Calculated properties

We ran DFT-r2SCAN on Mg2Rh3Ga (space group P-3m1) and found that its density of states at the Fermi energy is 0.35 per eV per atom.